Computed values

Q: What does PET-MAD-S 1.6 (machine-learned potential) give for ZrSeS (P-4m2, No. 115) (+1% uniaxial strain along [100])?
A: The energy relative to the unstrained cell is 0.537 meV/atom and the uniaxial stress, positive in tension is 0.686 GPa.